Compound, Symmetry, Case, Theory, Remark, Result
orthorhombic F₂HK₃, "Immm, No. 71", -, r2SCAN+D3(BJ)-ATM, -, "min. optical phonon freq. at Γ (imag. as negative) 107.3 1/cm; relative permittivity εr (electronic contribution, averaged over directions) 2.150; polarization-averaged long-wavelength refractive index 1.466"
monoclinic BaNiO₄Sr₂, "C2/c, No. 15", -, revM11, -, calculated energy band gap 9.13 eV
Si2Ge3, R-3m, -, GFN1-xTB (tight binding), -, volume per atom 23.3 Å³ per atom
trigonal BaO₆Ta₂, "P3̄1m, No. 162", "(112̄0) biaxial strain, ε∥ = +3%, ε⊥ = 0", PBEsol, -, E(ε) − E(0) 16.75 meV/atom; mean in-plane stress (negative in compression) 5.423 GPa
BaFe2C2, I4/mmm, +1.5% biaxial strain in the (001) plane, r2SCAN, -, D(E) averaged from about 0.2 eV below to about 0.2 eV above EF 0.557 states/eV per atom; E(ε) − E(0) 6.521 meV/atom; mean in-plane stress (negative in compression) 5.041 GPa
Sc6TaSbO2, Fm-3m, -, r2SCAN+rVV10, -, D(E) averaged from about 0.2 eV below to about 0.2 eV above EF 1.171 states/eV per atom
BSi2Bi, I-42d, -, PBEsol+D3, -, D(E) averaged from about 0.2 eV below to about 0.2 eV above EF 0.148 states/eV per atom
monoclinic GeHgLi₂S₂Se₂, "C2, No. 5", -, PBEsol, -, min. optical phonon freq. at Γ (imag. as negative) 45.68 1/cm
Hg3Sb2BrCl, P1, -, PBEsol+D3(BJ)+SOC, doubtful: the gap is so narrow that the bands may be crossed or inverted, calculated energy band gap 0.09 eV
orthorhombic Al₂NP, "Pmn2₁, No. 31", -, TASK, -, CBM effective mass 0.39 m_e
Cd2Mg3ZnS6, Cm, -, SevenNet-0 (machine-learned potential), -, bulk modulus K 55 GPa
Cu2SiO3, Cmc21, +0.8% biaxial strain in the (100) plane, HSE06+D3(BJ), without LO-TO splitting, highest phonon wavenumber at q = 0 (without LO–TO splitting) 1149 1/cm
cubic CoMn₂Sn, "F4̄3m, No. 216", "(111) biaxial strain, ε = -2%", r2SCAN, -, D(E) averaged from about 0.2 eV below to about 0.2 eV above EF 0.358 states/eV per atom; Fermi-surface average of vF 5.271 10⁵ m/s; E(ε) − E(0) 9.472 meV/atom; mean in-plane stress (negative in compression) -5.028 GPa
tetragonal GeSc₂, "P4/nmm, No. 129", -, HSE06, -, volume per atom 20.7 Å³ per atom
monoclinic Cs₂S₄SnTh, "P2/m, No. 10", -, r2SCAN+SOC, -, volume per atom 31.7 Å³ per atom
rhombohedral C₂MgMnO₆, "R3̄, No. 148", "(101̄0) biaxial strain, ε = -1.5%", M08-SO, -, highest spin magnetic moment among all atomic sites 4.594 μB
tetragonal LiTe₂Y, "I4₁/amd, No. 141", -, r2SCAN+D3(BJ)-ATM, without LO-TO splitting, highest phonon wavenumber at q = 0 (without LO–TO splitting) 166 1/cm
orthorhombic CaIn₂O₄, "Cmcm, No. 63", "(100) biaxial strain, ε = +1.5%", HSE06, -, longest Ca–X distance (X = first-shell neighbor) 2.503 Å; lattice strain Δd/d0 of the (100) planes -0.776 %
trigonal Nb₄S₅Se₃, "P3m1, No. 156", -, r2SCAN+D3(BJ), without LO-TO splitting, highest phonon wavenumber at q = 0 (without LO–TO splitting) 387 1/cm
tetragonal Cd₂HgS₂Se, "I4̄m2, No. 119", -, HSE06, -, calculated energy band gap 1.29 eV
triclinic F₆K₃Zn, "P1̄, No. 2", -, HSE06, -, min. optical phonon freq. at Γ (imag. as negative) 42.13 1/cm
Ca3Sc4O9, R3, -, rVV10, -, calculated minimum direct energy gap 3.980 eV
trigonal FeINaO₆, "P312, No. 149", -, LDA+U, -, volume per atom 11.8 Å³ per atom
tetragonal AgAuC₂Ir₂Lu₄, "I4/mmm, No. 139", under +3.38% shear between [100] and [001], r2SCAN, -, mean distance to the closest neighbouring atom 2.348 Å; minimum first-shell distance around Ag 3.056 Å; longest Ag–X distance (X = first-shell neighbor) 3.429 Å